crystal, system, method, remark, result
iPrOH adsorbed on bare Ru(0001), "coverage 0.99 per nm², intact", r2SCAN+rVV10, this method missed its lab check, adsorbate binding energy Eb (more negative = stronger binding) -1.10 eV
Si₂Cl₆ adsorbed on hydroxylated hexagonal La₂O₃(0001) with 10.0 OH per nm², "coverage 0.83 per nm², intact", ωB97M-V//r2SCAN+rVV10, "not checked against measurements; one of several forms of this termination; the surface is metastable, as it has a lower form; at best metastable, as a reacted form is lower in r2SCAN+rVV10; a bond of the surface opens", adsorbate binding energy Eb (more negative = stronger binding) -2.67 eV
"tricarbonyl(1,3-cyclohexadiene)ruthenium adsorbed on bare TiN(100)", "coverage 0.86 per nm², intact", vdW-DF2, the same calculation in r2SCAN+rVV10 missed its lab check, adsorbate binding energy Eb (more negative = stronger binding) -0.87 eV
SiMe3(NHSiMe3) adsorbed on bare AlN(10-10), "coverage 0.59 per nm², intact", r2SCAN+rVV10, "not checked against measurements; at best metastable, as a reacted form is lower in r2SCAN+rVV10", adsorbate binding energy Eb (more negative = stronger binding) -2.17 eV
"AlMe3 adsorbed on Si(100)-(2×1), with one F on each dimer atom", "coverage 0.85 per nm², intact", ωB97M-V//r2SCAN+rVV10, "not checked against measurements; counts from the monomer, though the vapour can be largely dimers; at best metastable, as a reacted form is lower in r2SCAN+rVV10", adsorbate binding energy Eb (more negative = stronger binding) -0.69 eV
SnCl4 adsorbed on amorphous HfO2 with 6.7 OH per nm², "coverage 0.84 per nm², intact", HSE06-D3//r2SCAN+rVV10, "not checked against measurements; one small patch, and a learned potential made the glass", adsorbate binding energy Eb (more negative = stronger binding) -2.29 eV
"[AlMe2(OiPr)]2 adsorbed on hydroxylated α-Al2O3(0001), with 15.3 bridging OH per nm²", "coverage 0.73 per nm², intact", ωB97M-V//r2SCAN+rVV10, not checked against measurements, adsorbate binding energy Eb (more negative = stronger binding) -0.99 eV
acetylacetone (enol) adsorbed on amorphous SiO2 with 4.1 OH per nm², "coverage 0.69 per nm², intact", r2SCAN+rVV10, "this method missed its lab check; one small patch, and a learned potential made the glass; the surface is metastable, as it has a lower form", adsorbate binding energy Eb (more negative = stronger binding) -1.15 eV
CpH adsorbed on Al-terminated Al3Ta(110), -, r2SCAN+rVV10//rev-vdW-DF2, the same calculation in rev-vdW-DF2 missed its lab check, adsorption energy ΔE_ads (exothermic negative) -0.89 eV; formation energy relative to CH₄(g) and H₂(g) 5.87 eV
Ta(NMe2)5 adsorbed on β-Si3N4(0001) with 6.0 NH2 and 6.0 NH per nm², "coverage 0.67 per nm², intact", ωB97M-V//r2SCAN+rVV10, not checked against measurements, adsorbate binding energy Eb (more negative = stronger binding) -0.80 eV
"HNMe2 adsorbed on fluorinated anatase TiO2(101), with 5.2 terminal F and 5.2 bridging F per nm²", "coverage 0.86 per nm², intact", ωB97M-V//r2SCAN+rVV10, not checked against measurements, adsorbate binding energy Eb (more negative = stronger binding) -0.82 eV
phenol adsorbed on a free monolayer of MoS2, "coverage 0.72 per nm², intact", HSE06-D3//r2SCAN+rVV10, not checked against measurements, adsorbate binding energy Eb (more negative = stronger binding) -0.77 eV
SiF₄ on an initially clean (111) surface of Cu₂O, "coverage 0.81 per nm², intact", ωB97M-V//r2SCAN+rVV10, "not checked against measurements; distant slab atoms move, so it may depend on the cell's size; the surface is metastable, as it has a lower form", adsorbate binding energy Eb (more negative = stronger binding) -1.33 eV
Si(CH₃)₃(N(CH₃)₂)* on Mo(110), -, r2SCAN+rVV10//rev-vdW-DF2, the same calculation in rev-vdW-DF2 missed its lab check, "adsorption energy ΔE_ads (exothermic negative) -1.32 eV; ΔE_form (ref. CH₄(g), NH₃(g), SiH₄(g), H₂(g)) 1.16 eV"
cyclo[CH2CH2CH2CH2CH2] adsorbed on Co/Si-terminated CoSi(100), -, r2SCAN+rVV10//rev-vdW-DF2, the same calculation in rev-vdW-DF2 missed its lab check; the slab's lower magnetic state isn't used, adsorption energy ΔE_ads (exothermic negative) -0.71 eV; formation energy relative to CH₄(g) and H₂(g) 3.22 eV
CH3CH2CH2CH3 adsorbed on Si-terminated HfSi(210) (axes b < c < a), -, r2SCAN+rVV10//rev-vdW-DF2, the same calculation in rev-vdW-DF2 missed its lab check, adsorption energy ΔE_ads (exothermic negative) -0.60 eV; formation energy relative to CH₄(g) and H₂(g) 1.61 eV